First-principles data

Lu2C2N4O (C2/c)
functional: PBEsol
cell volume per atom: 11.0 Å³/atom

Pt6Ta7 (R-3m), -1% uniaxial strain along [11-20]
functional: MACE-MPA-0 (machine-learned potential)
cell volume per atom: 16.7 Å³/atom

Mg2V3O8 (C2/m), +1.5% biaxial strain in the (001) plane
functional: r2SCAN
cell volume per atom: 10.4 Å³/atom

chalcopyrite cadmium germanium diarsenide (I-42d)
functional: SCAN+rVV10
cell volume per atom: 24.9 Å³/atom